HSE06 hybrid DFT run on MnHg2KCl8 [P-1, no. 2] finished: theoretical lowest direct bandgap = 2.33 eV, bandgap calculated with spin–orbit coupling (SOC) = 2.24 eV
r2SCAN meta-GGA run on CuGeSbO5 [C2/c] finished: theoretical lowest direct bandgap = 0.19 eV, bandgap calculated with spin–orbit coupling (SOC) = 0.07 eV